Simulation summary

tetragonal FrInO$_{2}$ in I-42d, tetragonal, neutral vacancy on the In sublattice (V$_\text{In}$), 32-atom cell, chemical potentials of the pure elements / r²SCAN+D3(BJ) (remark: doubtful: it includes the strain energy of another functional's geometry) / ΔE$_{f}$: 8.52 eV
WRh2Cu, (100) film, about 8 Å thick ({110} on the underlying tetragonal axes), with Co for the outermost Cu / r2SCAN meta-GGA / net magnetic moment μ: 0.33 Bohr magnetons per atom
rhombohedral zinc oxide in R3m, rhombohedral, (11-20)-oriented surface, d$_{slab}$ = 8.1 Å / HISS / computed band gap: 3.76 eV; vs experiment: bulk ZnO (adamantine, P63mc): band gap = 3.3 eV (300 K)
orthorhombic MoSSe in Pnnm, orthorhombic, 2D form, thickness 1 layer / rVV10 / computed E$_{g}$ (direct): 1.504 eV
open-framework Si (Si24) in Cmcm, Cl substituting for Si (site 1 of 3), 1 in 60 / DFT-LDA (remark: doubtful: it includes the strain energy of another functional's geometry) / energy of substitution: 1.59 eV
tetragonal Sr$_{2}$NiO$_{4}$ in I4/mmm, tetragonal / PET-OMat-S (machine-learned potential) / volume per atom: 13.5 A^3/atom
rhombohedral PbBi$_{2}$S$_{4}$ in R-3m, rhombohedral, 2D form, 2L / r²SCAN+rVV10 / ionization potential (IP): 6.36 eV
trigonal ordered LiBa$_{0.5}$Ca$_{0.5}$P in P-3m1, trigonal / DFT (PBEsol) / volume per atom: 21.3 A^3/atom
Be2Ge2PSb2As in P1 / MACE-MPA-0+D3(BJ) (machine-learned potential) / volume per atom: 21.3 A^3/atom
Hf$_{3}$Se$_{2}$, neutral vacancy on the Se sublattice (V$_\text{Se}$) in a sheet, in the hafnium-rich limit, using a cell of 20 atoms / DFT (PBEsol) / ΔE$_{f}$: 1.35 eV
triclinic SrLa$_{2}$P$_{2}$N$_{6}$ in P-1, triclinic, neutral vacancy on the La sublattice (V$_\text{La}$), 33-atom cell, chemical potentials of the pure elements / vdW-DF-C09 (remark: doubtful: it includes the strain energy of another functional's geometry) / ΔE$_{f}$: 6.87 eV
WC-type niobium nitride, Nb-site Mo (Mo$_\text{Nb}$), with 25% molybdenum / TPSS / electronic density of states near the Fermi level (within about 0.4 eV): 0.279 states/eV per atom
trigonal ordered InP$_{0.25}$As$_{0.25}$Sb$_{0.5}$ in P3m1, trigonal, (11-20)-oriented surface, d$_{slab}$ = 6.6 Å / DFT (PBEsol) / ionization potential (IP): 5.04 eV
monoclinic MnBSi in P2$_{1}$/m, monoclinic, (010)-oriented surface, d$_{slab}$ = 4.3 Å / PBEsol+DMFT / computed band gap: 0.00 eV
hexagonal AgCuGa in P-6m2, hexagonal, Ga-site In (In$_\text{Ga}$), 1-in-12 replacement / DFT (PBEsol) / energy of substitution: 0.40 eV
TaNb2Mo3 in Pmma, (100) surface, 9.1 Å film / HSE12s+SOC / computed band gap: 0.00 eV
orthorhombic Cs$_{8}$AgAuBr$_{6}$ in Immm, orthorhombic / MACE-MPA-0 (machine-learned potential) / VRH shear modulus G: 3.54 GPa / polycrystalline Young's modulus (Hill): 9.17 GPa / highest Γ-point phonon frequency of the simulation cell: 76.82 cm-1 / enthalpy of mixing ΔH$_{mix}$ from the Cmmm end members Cs$_{4}$AuBr$_{3}$ and Cs$_{4}$AgBr$_{3}$: 0.764 meV/atom / Hill-averaged Poisson ratio: 0.297 / longitudinal acoustic velocity (polycrystalline average): 1.794 km s⁻¹
orthorhombic HfAu$_{4}$Ga in Cmmm, orthorhombic / r²SCAN+SOC / electronic density of states near the Fermi level (within about 0.2 eV): 0.229 states/eV per atom
W4Ni3 in Cm, (010) surface, 5.3 Å film / r²SCAN+rVV10 (remark: doubtful: it includes the strain energy of another functional's geometry) / surface energy: 2.99 J/m²
tetragonal ordered Mg$_{0.2}$Cd$_{0.4}$Hg$_{0.4}$Se in I-4m2, tetragonal, (100)-oriented surface, d$_{slab}$ = 8.6 Å / rSCAN / computed band gap: 1.26 eV
tetragonal Sr$_{2}$ZnGa$_{4}$Al$_{3}$ in P-4m2, tetragonal, neutral Al on the Ga site (Al$_\text{Ga}$) (site 1 of 3), supercell size: 30 atoms / HSE06 hybrid DFT / electronic density of states near the Fermi level (within about 0.4 eV): 0.201 states/eV per atom
monoclinic SrMg$_{9}$Y$_{2}$ in C2/m, monoclinic, Mg-site Cd (Cd$_\text{Mg}$) (site 2 of 3), 1-in-27 replacement / optB88-vdW / electronic density of states near the Fermi level (within about 0.4 eV): 0.763 states/eV per atom
monoclinic ordered ZnAl$_{0.5}$In$_{1.5}$SiN$_{4}$ in C2, monoclinic / SevenNet-0+D3(BJ) (machine-learned potential) / VRH shear modulus G: 73.71 GPa / polycrystalline Young's modulus (Hill): 193.3 GPa / highest Γ-point phonon frequency of the simulation cell: 795.6 cm-1 / enthalpy of mixing ΔH$_{mix}$ from the I-42m end members ZnAl$_{2}$SiN$_{4}$ and ZnIn$_{2}$SiN$_{4}$: 16.85 meV/atom / Hill-averaged Poisson ratio: 0.311 / longitudinal acoustic velocity (polycrystalline average): 6.896 km s⁻¹
trigonal Pd$_{2}$Ag$_{7}$ in P-31m, trigonal, (0001)-oriented surface, d$_{slab}$ = 13.9 Å / r2SCAN meta-GGA / computed band gap: 0.00 eV